Computed values

- C₆Cl₆ in P2₁/c, #14: SCAN+rVV10 calculated band gap 3.54 eV
- HgCdAgBSe₄ in I4̄, #82: GGA-PBEsol (remark: doubtful: the gap is so narrow that the bands may be crossed or inverted) calculated band gap 0.05 eV
- C₁₀H₁₀Cl₂HgN₆O₂ in P1̄, #2, under 1.5 GPa: HSE06+D3 calculated band gap 3.47 eV
- ordered GaP₀.₂₅As₀.₂₅Sb₀.₅ in Amm2, #38, under 1 GPa: TPSS (remark: doubtful: the gap is so narrow that the bands may be crossed or inverted) calculated band gap 0.09 eV
- C₄H₅I₃O₃ in P1̄, #2, under 6 GPa: LDA calculated band gap 1.48 eV
- ordered GeS₀.₂₅Se₀.₂₅Te₀.₅ in P4/mmm, #123: SCAN calculated band gap 0.00 eV
- ordered LaCuAl₀.₅In₀.₅Ga₂ in Pmm2, #25, -1.5% (100) biaxial strain: HSE calculated band gap 0.00 eV
- ordered K₀.₅Li₀.₅Sn₂Cl₅ in I422, #97, under 3 GPa: GGA-PBEsol calculated band gap 2.63 eV
- Ba2HfNbO6 in Fm-3m, +2% biaxial strain in the (111) plane: PBEsol+DMFT calculated band gap 0.00 eV
- Co₃RuGeSi₃ in R3, #146, -1% (0001) biaxial strain: LDA calculated band gap 0.00 eV
- ordered Mg₀.₅Zn₁.₅PbTe₃ in P3m1, #156, lattice parameters set to MgHg₂Zn₃Te₆ values: GGA-PBEsol calculated band gap 0.23 eV
- RbMgCrI6 in P312: PBEsol+U+SOC calculated band gap 0.91 eV